amorphous SiO2 with 4.1 OH per nm², reaction O-H* + Mo(NMe2)4 → O-Mo(NMe2)3* + HNMe2 (Mo(NMe2)4 = tetrakis(dimethylamido)molybdenum) at a full inhibitor layer of acetic acid (bound by AcOH + OH* → C2H3O2* + H2O; 3.4 per nm²), 1.45 nm² cell / r²SCAN+rVV10 (remark: not checked against measurements; one patch of a glass that a learned potential made; the slab has a lower form) / reaction energy (from the separated reactants to the adsorbed products): -0.53 eV / reaction energy (from the separated reactants to the separated products): -0.12 eV
transfer of one oxygen atom from CH3C(O)CHC(CH2)O* to the surface, leaving CH3CCHC(CH2)O*, on Co/Si-terminated CoSi(100) with Si preadsorbed at an areal density of 15.4 nm⁻², in-plane cell area 1.17 nm² / RPBE//rev-vdW-DF2 (remark: not checked against measurements; the surface itself rearranges; an adsorbed state may be short-lived) / reaction energy (each species adsorbed separately): -1.13 eV